Simulation summary

HSE06 predicts that Ag8SbAs2 (space group C2/m) (remark: doubtful: it includes the strain energy of another functional's geometry) has a ΔEf of 0.07 eV/atom.
r2SCAN+rVV10 gives Al2Ni10S3Se (space group Amm2) a ΔEf of -0.50 eV/atom.
r2SCAN gives CaCuLaTe3 (space group P21/m) a ΔEf of -1.39 eV/atom.
r2SCAN+D3(BJ)-ATM gives GeHfTa (space group I4/mmm) a ΔEf of -0.65 eV/atom.
SCAN+rVV10 gives an isolated sheet of GeI6Mn2 (space group P-31m) (1L) (remark: not the ground state; doubtful: it includes the strain energy of another functional's geometry) a ΔEf of -0.79 eV/atom.
MACE-MPA-0 (machine-learned potential) gives N3PRu2 (space group Pm) a ΔEf of 0.21 eV/atom.
PET-OMat-S (machine-learned potential) predicts that Tl2ZnSnSe4 (space group I-42m) has a ΔEf of -0.48 eV/atom.
vdW-DF3-opt1 gives Ge3Pb (space group I-42d) (remark: doubtful: it includes the strain energy of another functional's geometry) a ΔEf of 0.16 eV/atom.
SevenNet-l3i5 (machine-learned potential) gives Cu2Rb2S4Zr (space group C2/m) a ΔEf of -1.09 eV/atom.
r2SCAN+D3(BJ) gives Mo2ReSe6 (space group Cm) a ΔEf of -0.55 eV/atom.
HSE06 predicts that Cu5Al11 (space group P4mm) has a ΔEf of -0.06 eV/atom.
r2SCAN predicts that AgBaGaMg (space group R3m) (remark: doubtful: it includes the strain energy of another functional's geometry) has a ΔEf of -0.28 eV/atom.
HSE06 gives C2P2Ti3V (space group P3m1) (remark: doubtful: it includes the strain energy of another functional's geometry) a ΔEf of -1.09 eV/atom.
PBEsol predicts that CdHgPb2Se8Sn4 (space group P2/m) has a ΔEf of -0.41 eV/atom.
MACE-MPA-0+D3(BJ) (machine-learned potential) gives BaBi4O8Sr (space group Cm) a ΔEf of -1.91 eV/atom.
PET-OMat-S (machine-learned potential) predicts that Ta3W2Mo3 (space group Immm) has a ΔEf of -0.16 eV/atom.
rVV10 gives Al5GaTe6 (space group Cm) (remark: doubtful: it relaxed to a cell whose proportions differ from the given one's by over 8%) a ΔEf of -0.38 eV/atom.
PBEsol predicts that BaGa2IrPt (space group P4/nmm) has a ΔEf of -0.64 eV/atom.
r2SCAN+D3(BJ) gives AgCu5 (space group Amm2) (remark: doubtful: it includes the strain energy of another functional's geometry) a ΔEf of 0.10 eV/atom.
r2SCAN+SOC predicts that CuSn4 (space group P4/nbm) has a ΔEf of 0.14 eV/atom.
r2SCAN+SOC gives HfZrBi (space group Pnma) (remark: doubtful: it includes the strain energy of another functional's geometry) a ΔEf of -0.27 eV/atom.
MACE-MPA-0 (machine-learned potential) gives V4SeS7 (space group P3m1) (remark: doubtful: it includes the strain energy of another functional's geometry) a ΔEf of -0.82 eV/atom.
r2SCAN predicts that SrV3O8 (space group C2/m) has a ΔEf of -2.76 eV/atom.
SOGGA11 gives As5Ga4In4Sb3 (space group Amm2) a ΔEf of -0.08 eV/atom.
r2SCAN+D3(BJ) predicts that S3TeW2 (space group C2/m) has a ΔEf of -0.73 eV/atom.
OFR2 predicts that CuRh4 (space group I4/m) (remark: doubtful: it includes the strain energy of another functional's geometry) has a ΔEf of 0.04 eV/atom.
PBEsol gives Ga2In3P4Sb (space group R3m) a ΔEf of -0.17 eV/atom.
r2SCAN+SOC predicts that Ge2IrPt (space group P21/m) (remark: doubtful: it includes the strain energy of another functional's geometry) has a ΔEf of -0.42 eV/atom.
LDA gives vacancy-ordered double perovskite Br6Rb2Sn (space group Fm-3m) a ΔEf of -1.52 eV/atom.
r2SCAN gives Rh4Co (space group C2/m) (remark: doubtful: it includes the strain energy of another functional's geometry) a ΔEf of 0.04 eV/atom.
HSE06 predicts that CuRh3Y2 (space group R-3m) has a ΔEf of -0.73 eV/atom.
N12 gives SnGe2Si2C (space group Cm) (remark: doubtful: it includes the strain energy of another functional's geometry) a ΔEf of 0.38 eV/atom.